First-principles data

Calculations on Nb2Rh2InSb [I-42d] with HSE06 + spin-orbit coupling yield a thermopower S (undoped, a direction, 600 K) of 40 μV/K, a thermopower S (undoped, a direction, 900 K) of 56 μV/K, an intrinsic c-axis thermopower at 600 K of -517 μV/K and an intrinsic c-axis thermopower at 900 K of -379 μV/K.
With r²SCAN, we obtain for perovskite HfSrS3 a frequency of the highest phonon mode of 421 cm-1, an average phonon frequency of 180 cm-1, a T_D derived from the average phonon frequency of 345 K, a width of the largest phonon bandgap of 60 cm-1, a ZPVE of 33.5 meV atom⁻¹ and a specific heat capacity at constant volume c_V (T = 298 K) of 0.319 J/(g K).
With r²SCAN, we obtain for orthorhombic Ti2PbO5 [Pmmn, no. 59] (calculated at 300 K) a Λ_median of heat-carrying phonons of 3.0 nm, a median v_g of heat-carrying phonons of 2.3 km/s and a median relaxation time τ of the heat carriers of 1.3 ps.
With r2SCAN+rVV10 and r2SCAN, we obtain for Ba2MgBiAs [Cmc21] (remark: signs depend on the cell's orientation) a piezoelectric constant e15 of 0.01 C/m2, a piezoelectric constant e24 of -0.41 C/m2, a piezoelectric constant e31 of 0.16 C/m2, a piezoelectric constant e32 of -0.41 C/m2 and a piezoelectric constant e33 of 0.14 C/m2.
Calculations on monoclinic SnSr2O2S2 [C2/m, no. 12] with r²SCAN yield an O rms displacement from equilibrium along a, ⟨u_a²⟩^(1/2), at 298 K of 0.078 Å, a root-mean-square displacement of oxygen atoms along b at 298 K of 0.095 Å, an rms displacement of O along c at 298 K of 0.100 Å, a S rms displacement from equilibrium along a, ⟨u_a²⟩^(1/2), at 298 K of 0.109 Å, a root-mean-square displacement of sulfur atoms along b at 298 K of 0.097 Å and an rms displacement of S along c at 298 K of 0.090 Å.
Calculations on Ag2TeSe [Cm] with r2SCAN + spin-orbit coupling (remark: The undoped crystal's own electrons and holes change the coefficient by 10 μV/K or more up to 10²¹ per cm³ at 300 K, up to 10²¹ at 600 K and up to 10²¹ at 900 K, and the second set's often at heavier doping and lower temperature too. Those values, of which some even have their sign reversed, hang on the overlap, and on giving electrons and holes the same relaxation time. r2SCAN can close a real gap. HSE06 gives these bands no gap) yield an intrinsic electrical conductivity in the most conductive direction divided by the relaxation time at 300 K of 140 ×10¹⁸ per Ω m s, an intrinsic electrical conductivity in the most conductive direction divided by the relaxation time at 600 K of 140 ×10¹⁸ per Ω m s, an intrinsic electrical conductivity in the most conductive direction divided by the relaxation time at 900 K of 150 ×10¹⁸ per Ω m s, an electrical conductivity divided by relaxation time (undoped, second-best conducting axis, 300 K) of 71 ×10¹⁸ per Ω m s, an electrical conductivity divided by relaxation time (undoped, second-best conducting axis, 600 K) of 71 ×10¹⁸ per Ω m s and an electrical conductivity divided by relaxation time (undoped, second-best conducting axis, 900 K) of 72 ×10¹⁸ per Ω m s.
Calculations on hexagonal ZnRbF3 (calculated at 300 K) with r²SCAN yield a phononic part of the thermal conductivity for heat flow along the crystallographic a axis of 1.9 W/mK, a phonon thermal conductivity along b of 1.9 W/mK and a phonon thermal conductivity parallel to c of 2.0 W/mK.
With r²SCAN, we obtain for monoclinic BaVO6As [P21/c, no. 14] a distance between the nearest vanadium and oxygen atoms of 1.62 Å, a distance between the nearest arsenic and oxygen atoms of 1.66 Å and a distance between the nearest barium and oxygen atoms of 2.63 Å.